Si(100)-(2×1) passivated with one H per dimer atom (two per dimer), etch step (*Si)2(*SiH)SiH + H2O2(g) → (*Si)2SiH(OH) + *SiH(OH) (H2O2 breaking the Si-Si dimer bond), 1.18 nm² slab cell; r2SCAN+rVV10 (remark: this method missed its lab check on barriers; a higher saddle may lie on the way; a lower path may exist; other bonds change too; the etchant has already bound at the start; the saddle covers only part of the step; the saddle may be that of another motion); barrier height for the reverse reaction: 5.67 eV